Computed values

At the r2SCAN molecular dynamics level, the recoil ejection of MoBr from the surface of initially bare Mo(110), then modified (added Br: 1.2 per nm²) (kick along the outward normal to the group MoBr as a whole with ligands that it shared with its neighbours, which has 10 Mo-Mo and 2 Br-Mo bonds to the surface and whose Mo lies 2.09 Å below the highest atom, 0.84 nm² cell at 0 K, one trajectory after a recoil of 9.467 eV) shows a net restoring force F acting on the recoiling MoBr at 172.03 fs of 1.50 eV/Å, a net restoring force F acting on the recoiling MoBr at 232.03 fs of 0.77 eV/Å and a net restoring force F acting on the recoiling MoBr at 316.03 fs of 0.26 eV/Å.